* Ga1 H1 Si1 Sr1 in P3m1, No. 156: r2SCAN calculated minimum direct energy gap 1.45 eV
* Ba2 H6 Mg1 in P-3m1, No. 164: r2SCAN ε_static (point-charge screening) 13.7
* Er2 Mg1 Ni2(110) surface in P4/mbm, No. 127: PET-MAD (on structures that it relaxed, not DFT) energy barrier for dissociating gaseous N2 on the surface from a machine learning force field (MLFF), with structures optimised by the same model 0.00 eV, ΔE‡(N2* dissociation, MLIP//MLIP) 0.16 eV
* fourfold-coordinated vacancy adjacent to one La dopant in polar HfO2 at Δμ(O) = −2 eV: VASP (HSE06 single points, Freysoldt) trap depth E_t for the first electron 2.11 eV, vertical excitation energy of the first trapped electron to the conduction band edge 3.41 eV, effective Hubbard U of the defect 0.379 eV
* 2e15 cm-3 doped 2H-Al3GaN4 of thickness 10 µm: Quantum ESPRESSO (PBE) breakdown voltage 3320 V, peak E-field at breakdown 3.53 MV/cm, log10 of the tunneling current density at breakdown -8.43 A/cm², field at which an electron creates 10⁴ electron–hole pairs per centimetre travelled 5.21 MV/cm, electron drift velocity at the breakdown field 1.02 10⁷ cm/s
* B2 C2 La1 Th1 in P2_1/m, No. 11: r2SCAN formation energy per atom -0.49 eV/atom
* Cu/Pd(111) at 85 °C and 10000 Pa: our DFT code (PBE) minimum site-exchange energy with the second layer -0.36 eV, E_a(O + H) 1.11 eV, log10 of the cleaning time in s 1.56
* Al2 C3 Ga2 in F-43m, No. 216: r2SCAN magnetic moment per atom 0.00 μB/atom
* Na2B3N3S in P321: r2SCAN+rVV10 cell volume per atom 14.1 Å³/atom
* Ge: germanium with 1 B and 1 N added, and 3 Ge removed, in charge state −1, structure c3bbf3: our DFT code (PBEsol) ΔE vs. initial structure -0.19 eV
* Co1 P1 W1 in Pnma, No. 62: r2SCAN cell volume per atom 11.9 Å³/atom
* Ca1 O8 Si3 Zn1 in P-1, No. 2, neutral oxygen-site vacancy: r2SCAN change in net magnetic moment per vacancy 0.00 μB
* Hf2 K1 Se4(001) surface in P2/m, No. 10: PBE surface energy σ 0.20 J/m²
* 3C-SiC(111) C face strained by +2.5% and fully capped with CN and SiH3 groups in a 2:1 ratio: HSE06 ionisation potential 9.03 eV, electron affinity 6.96 eV
* Pb4 Pd3 in P-3m1, No. 164: r2SCAN+rVV10 cell volume per atom 23.3 Å³/atom
* Rh2 Si2 Tb1 in I4/mmm, No. 139: r2SCAN formation energy per atom -1.20 eV/atom
* Cd1 Ga1 I3 in R-3, No. 148: r2SCAN+rVV10 formation energy per atom -0.49 eV/atom
* Cl2 F2 Pb1 in I4/mmm, No. 139: HSE06 calculated E_gap 2.79 eV
* AcPt2Sn2 in I4/mmm: r2SCAN density 12.02 g/cm³, atomisation energy per atom 5.21 eV/atom, N(E_F) 0.412 per eV per atom
* NV⁻ in diamond (ε = (+2, +2, +2)%, [¹³C] = 1.1%): VASP (PBE) and PyCCE Fermi contact interaction for carbon-13 at C1 86.9 MHz, average number of nuclear-spin memories per center 0.324, inhomogeneous dephasing time T_2* 2.41 µs
* O7 S2 Ti1 in P3, No. 143: r2SCAN formation energy per atom -1.87 eV/atom
* LaPtGe in I41md: r2SCAN+rVV10 magnetic moment per atom 0.00 μB/atom
* La1 Lu1 Si1 in I4/mmm, No. 139: r2SCAN+rVV10 magnetic moment per atom 0.31 μB/atom
* NaAlPo2 in I4/mcm: HSE06 calculated E_gap 1.44 eV